At the PET-OMat-S+D3(BJ) (machine-learned potential) level, RbYOTe in Pmm2 (-2.25% isotropic strain within the (001) plane) shows an energy relative to the unstrained structure of 5.385 meV per atom and a half-trace of the in-plane stress tensor (compression negative) of -1.151 GPa.
At the vdW-DF2 level, anti-Ruddlesden-Popper Sr4Sb2O in I4/mmm (+2.25% shear strain between [100] and [001]) shows an energy relative to the unstrained structure of 1.199 meV per atom and a τ of 0.552 GPa.
At the rigid-ion Morse (force field) level, CoNiO2 in R-3m (-1.2% isotropic strain within the (0001) plane) shows an energy relative to the unstrained structure of 3.153 meV per atom and a half-trace of the in-plane stress tensor (compression negative) of -4.576 GPa.
At the PET-OMAD-S (machine-learned potential) level, a sheet of MoReS2Te2 (+2.4% uniaxial strain along a shortest lattice vector, other dimensions held) shows an energy relative to the unstrained structure of 4.537 meV per atom and a uniaxial membrane stress (negative in compression) of 1.920 N/m.